DFT results

With r²SCAN, we obtain for the (110) NiPtV surface (Pmmm, no. 47) (4.3 Å slab) a computed band gap of 0.00 eV.

In the lab, GeO2 (P42/mnm) shows a band gap of 4.68 eV (rutile). Calculations on tetragonal GeO2 with HSE06@PBE yield a computed band gap of 3.43 eV.